BaMg₂SbBi (#156), Sn_Sb, 1 in 9
functional: PET-OMat-S (machine-learned potential)
substitution energy: 1.12 eV

NbIr₃Al₂ (#123)
functional: PBEsol+DMFT
largest lasting moment of a d shell in the paramagnet: 0.104 μB
largest instantaneous moment of a d shell: 1.710 μB
mass enhancement of the quasiparticles: 1.053

Ge3Si5C6 (P1), B substituting for C (site 6 of 6), 1 in 12
functional: mBEEF
remark: doubtful: it includes the strain energy of another functional's geometry
substitution energy: -0.34 eV

Cs₆Na₂Pb₇Sb (#1), close pair
functional: HSE06 hybrid DFT
calculated widest gap near the Fermi level: 0.435 eV
calculated gap between filled and empty levels: 0.435 eV